Simulation summary

| Compound | Symmetry | Case | lab value | Method | Magnetic moment [μ_B/atom] |
|---|---|---|---|---|---|
| Fe3Au | Pm-3m | - | - | LDA | 1.80 |
| Sr₂MnVO₆ | No. 123 | - | - | PBE | 0.30 |
| B20 MnSi | - | +1% equibiaxial strain in (001), other strain components zero | unstrained MnSi (P213): saturation moment per atom 0.2 μB (below Curie temperature) | PBE | 0.49 |
| LiVSe₂ | No. 166 | pressurized to 6 GPa | - | PBEsol | 0.49 |
| Ca₂LaRuO₆ | No. 148 | - | - | AM05 | 0.30 |
| Na₃FeO₄ | No. 31 | (001) biaxial strain, ε = +1.6% | - | LDA | 0.38 |
| β-H₂NiO₂ | - | (0001) biaxial strain, ε = -0.75% | - | vdW-DF-C09 | 0.40 |
| H₂MnO₂ | - | ultrathin sheet, both in-plane lattice constants changed by +1% | - | PBEsol | 1.00 |
| ordered Ba₀.₅Sr₀.₅RuO₃ | No. 44 | -2.4% equibiaxial strain in (001), other strain components zero | - | PBE | 0.37 |
| V₂NiP₃ | No. 12 | - | - | PBE | 0.00 |
| AuMn | No. 221 | - | - | PBE | 0.00 |
| TaVSe₅ | No. 107 | - | - | optB86b-vdW | 0.03 |
| MnPtTe₂ | No. 44 | +3.6% equibiaxial strain in (001), other strain components zero | - | PBE | 0.96 |
| VCl2 | C2/m | +2.25% biaxial strain in the (001) plane | - | optB88-vdW | 0.00 |
| Y₂MnCoPb₂ | No. 115 | - | - | PBE | 0.74 |
| MnZn | No. 221 | - | - | LDA | 1.35 |